InAlN2 in No. 8, neutral missing In atom (site 1 of 3), 36-atom supercell, referenced to the pure elements by MACE-MPA-0 (machine-learned potential) => E_form 4.82 eV
BaSrTi2O6 in Amm2, Zr substituting for Ti, 1 in 6 by r²SCAN => lattice constant a 7.972 angstrom, unit-cell parameter b 5.663 angstrom, cell parameter along the c axis 5.673 angstrom, ⟨dNN⟩ (dopant site, 6-fold coordination) 2.077 angstrom, lattice volume change on a per-atom basis 2.792 %
zinc-blende GaN in F-43m, Ge substituting for Ga, 1 in 16 by GGA-PBE (remark: doubtful: it includes the strain energy of another functional's geometry) => substitutional energy 1.60 eV
Co2Pd, (110) film, about 7 Å thick ({100} on the underlying cubic axes), with Cu for the outermost Pd by GGA-PBE => net spin moment 1.24 Bohr magnetons per atom
W3MoSe8 in No. 25, Se-site Bi (site 3 of 4), site fraction 1/16 by r²SCAN+rVV10 (remark: doubtful: the moment doesn't fit the electron count, so bands are partly filled on this k-mesh) => cell spin magnetic moment 0.826 μB, maximum spin magnetic moment on a single atom 0.162 μB
RuCuAl4 in P4/mmm, (101) surface, 13.4 Å film by LDA => workfunction 4.36 eV
BaSr2Si6N2O12 in No. 147 by WC => theoretical bandgap 4.80 eV
Hg9Zn9P2S16 in No. 8, dopant pair: middle by GGA-PBEsol => theoretical E_LUMO − E_HOMO 0.000 eV
Mg3Zn2O5 in No. 139, Mg-site In (site 1 of 2), site fraction 1/15 by LDA (remark: doubtful: it includes the strain energy of another functional's geometry) => substitutional energy 5.12 eV
β-gallium oxide, (100) facet, film 6.0 angstroms in thickness by HSE06@PBE => E_vac − E_VBM 8.34 eV
La2NiSnO6 in No. 14 by GGA-PBE => bulk modulus B 140 GPa
Se2S7 in No. 1 by rev-vdW-DF2 (remark: doubtful: the result may have an error that comes from the set-up or the analysis) => average electron effective mass 0.99 m0
orthorhombic CV2, (010) facet, film 8.6 angstroms in thickness by GGA-PBE => DOS within ~0.2 eV of EF 0.848 states/eV per atom
B3As2Sb in No. 44, (100) facet, film 6.9 angstroms in thickness by HSE06@PBE => electron affinity 4.30 eV
alpha-cristobalite silica in No. 96, (001) facet, film 5.3 angstroms in thickness by HSE06@PBE => electron affinity 4.12 eV; vs experiment: SiO2 (phase not stated): electron affinity = 0.9 eV
CaMg3F8 in No. 221 by HSE06@PBE => theoretical bandgap 8.57 eV
WMoTe4 in No. 11, W-site Sb, site fraction 1/4 by PET-OMAD-S (machine-learned potential) (remark: doubtful: it includes the strain energy of another functional's geometry) => substitutional energy 1.62 eV
SnSSe in No. 12, free-standing 2D crystal, 2-layer stack by HSE => E_vac − E_VBM 6.61 eV
ZrTiSi2 in No. 11, (100) facet, film 10.3 angstroms in thickness by r²SCAN => DOS within ~0.2 eV of EF 0.520 states/eV per atom
SnSi in No. 51, (100) facet, H-terminated 4.2 Å slab by PBE+D3(BJ) => electron affinity 3.23 eV
PbSiC2 in P3m1, Al substituting for Si (site 3 of 3), 1 in 12 by LDA (remark: doubtful: it includes the strain energy of another functional's geometry) => substitutional energy 0.03 eV
AlGaAs2 in Cm, neutral As vacancy (site 1 of 4), 36-atom cell by LDA => average outward movement of the atoms coordinating the defect site -0.279 angstrom, largest displacement of a host atom 0.465 angstrom
chalcopyrite CuInS2 in I-42d by GGA-PBE => theoretical E_LUMO − E_HOMO 0.000 eV
NbW2Si6 in C2/m, (110) surface, 8.6 Å film by MACE-MPA-0 (machine-learned potential) => surface energy 2.23 J/m2
InGaS2 in No. 186, In-site Co, site fraction 1/8 by PBE+D3(BJ) => substitutional energy 1.69 eV
6R-tantalum disulfide, neutral missing S atom (site 3 of 4), supercell of 24 atoms, under sulfur-rich conditions by r²SCAN+rVV10 => E_form 3.52 eV
CaCuP in P63/mmc, (11-20) surface, 6.0 Å film by r²SCAN => mean nearest-neighbour distance 2.448 angstrom, distance between the top and bottom atomic planes of the slab 4.182 angstrom, smallest interatomic separation 2.221 angstrom
HfNbSe4, Se-site Br (next to 1 Hf and 2 Nb) in a sheet, 6.25% Br doping by GGA-PBE (remark: doubtful: the cells may differ in a second way, such as a distortion that only some of them made, so their differences needn't come from the stated change) => workfunction 4.91 eV
Cs4Au7Sn2 in No. 166, Sn-site In, site fraction 1/4 by GGA-PBEsol => substitutional energy 0.29 eV
SnGe in No. 69, neutral missing Sn atom, 36-atom supercell at +3% equibiaxial strain parallel to (001), Sn-rich growth conditions by GGA-PBE => E_form 0.83 eV
Y2AlSi2 in No. 71, (100) facet, film 6.1 angstroms in thickness by GGA-PBEsol => workfunction 3.65 eV
Li4Zn4AsP3 in No. 215 by GGA-PBE => average electron effective mass 0.25 m0